LAK on r²SCAN geometries run on amorphous In-Ga-Zn-O (In:Ga:Zn = 10:1:1), O atom (neighbours Zn at 1.95 Å (which has 5 O), In at 2.09 Å (4 O), In at 2.21 Å (6 O); 2.86 Å from the defect) at an O vacancy (charge +1; the missing O was bonded to 3 In and 1 Zn; nearest metals In at 2.2 Å, In at 2.2 Å, Zn at 2.7 Å, In at 2.8 Å and Zn at 3.7 Å) (remark: a learned potential made the glass; this form is never the stable one in HSE06) finished: spin-up minus spin-down s-electron count in the atomic PAW sphere = 0.008 electrons, np↑ − np↓ within the atomic PAW sphere = 0.099 electrons
RPBE on rescaled PBEsol geometries run on WSi2, (3 2 -3) face, C11b structure, unreconstructed, vicinal to (110) (remark: not checked against measurements) finished: WF = 4.24 eV
DD-RSH-CAM run on ZnTe (F-43m), O on Te's site finished: max. stable charge state q = 0.00 e, lower end of the stable charge-state range = -2 e
r²SCAN + T-matrix and Boltzmann transport run on wurtzite AlN (P63mc), interstitial Ta, charge +5, no free-carrier scattering, averaged over directions (remark: this method missed its lab check on dopants that give free carriers; the defect's scattering is probably a little low; rough, as it's largely extrapolated to long waves) finished: phononic thermal conductivity at 300 K with 1 × 10²¹ defects per cubic centimetre = 18.4 W/(m·K)
HSE06 + Boltzmann transport with a constant mean free path run on HfNi2Sb (P63/mmc, hexagonal), geometry optimized at the r²SCAN level (remark: the same calculation in r2SCAN missed its lab check; so anisotropic that a polycrystal's value can lie far from the mean) finished: apparent carrier concentration from the magnitude of the mean Hall coefficient at 295 K = 1.81 ×10²² cm⁻³, μ_Hall/ℓ (T = 295 K, MFP ℓ in nm) = 2.21 cm2/V·s
rev-vdW-DF2 on r²SCAN+rVV10 geometries run on OSG (SiCOH) with one methyl group per three Si atoms (modeled as Si30C10O55H30), one N2 molecule, closest guest–host pair N···H at 2.48 Å, in one cell's bottleneck centred 1.79 Å from the nearest atom of the glass without the guest (remark: not checked against measurements; the glass is a bond-switching model; what the saddle joins is unconfirmed; the top is approximate, as no saddle converged) finished: overall permeation barrier along the optimal minimum-energy path (MEP) through the glass, referenced to the isolated gas species = 0.07 eV, overall diffusion barrier along the optimal minimum-energy path (MEP) through the glass, referenced to the lowest-energy site = 0.29 eV
transition-state theory on r²SCAN+rVV10 run on Co/Rh(100) (single adatom) (remark: this method missed its lab check on barriers; the program warned about an electronic state; the prefactor is assumed, and may be tenfold off) finished: per-path rate constant for adatom exchange with a surface atom at 25 °C = 5.6e-10 s⁻¹, per-path rate constant for adatom exchange with a surface atom at 100 °C = 1.4e-05 s⁻¹, per-path rate constant for adatom exchange with a surface atom at 250 °C = 1.4 s⁻¹, per-path rate constant for adatom exchange with a surface atom at 400 °C = 810 s⁻¹
r²SCAN+rVV10 run on Pca21 Hf0.5Zr0.5O2(001) capacitor with LaO-terminated LaNiO3(001) electrodes under short-circuit boundary conditions, 8 cation planes thick, ordered alloy, cubic perovskite LaNiO3 strained to fit the film, abrupt single-domain model, polarization counted from cubic fluorite (remark: not checked against measurements) finished: algebraically smaller principal strain of the electrode made commensurate with the film (compression negative) = -6.2 %, upper principal value of the electrode's lattice-mismatch strain when fitted to the film (positive if stretched) = -2.3 %